Formula & Symmetry & System & Method & Remark & Result \\
\hline
PtNi3Al4 & Cmmm & (100) surface, 8.7 Å film & r2SCAN & - & DOS within ~0.2 eV of EF 0.497 states/eV per atom \\
SnSTe & P3m1 & free-standing 2D crystal, 1L & PBEsol+D3(BJ)+SOC & - & calculated band gap Eg 0.00 eV \\
blue gold (AuIn2) & - & neutral point defect Va_Au, 24-atom simulation cell & PBEsol & - & DOS within ~0.4 eV of EF 0.349 states/eV per atom \\
Fe2CoNiB2(110) surface & Fmm2 & 3.5 Å thin film & LDA & doubtful & net magnetic moment μ 0.84 Bohr magnetons per atom \\